Simulation summary

α-cristobalite SiO2(101) surface with 4.9 single silanol groups per nm², band of the Si-O stretch of OH bonded to Ru and Si (mixed with the bend of CH bonded to two C and Ru; one mode per cell) at the reacting site after the step O-H* + RuCp2 → O-Ru(C5H5)* + CpH, 1.6 nm² cell / rev-vdW-DF2 (remark: such values missed their lab check in r2SCAN+rVV10; the product may have lower forms) / ν̃_harm: 836 1/cm